Simulation summary

LDA+U predicts that tetragonal SnWO5 (I4mm, tetragonal) has an electron band mass of 1.27 mₑ.

GGA-PBE gives tetragonal SnO2 (I41/amd, tetragonal) (lattice fixed to that of TiO2) an electron band mass of 0.31 mₑ. In experiments on unstrained SnO2 (P42/mnm), the electron mass is 0.3 m_e (density-of-states).